At the MACE-MPA-0 (machine-learned potential) level, Ba$_2$AgAu$_4$Sb$_3$ (space group P$\bar{4}$m2) (+0.75% [110] uniaxial strain) shows a mean atomic volume of 26.9 Å^3/atom.